DFT results

Crystal & Symmetry & System & Theory & Nuclear quadrupole coupling constant of ¹⁷O [MHz] & Voronoi spin population of the atom [electrons] \\
\hline
monoclinic hafnia & #14 & N–Y complex (N_O–Y_Hf), charge +3, spin 1/2, on the O site with 3 Hf at a mean 2.08 Å, about C1 symmetry, nucleus: O with 1 N at 1.34 Å, 2 Hf at 2.20 to 2.49 Å and 1 Y at 2.30 Å, 1.34 Å from the atom with the most spin & r2SCAN on HSE06 geometries & -11.7 & 0.161 \\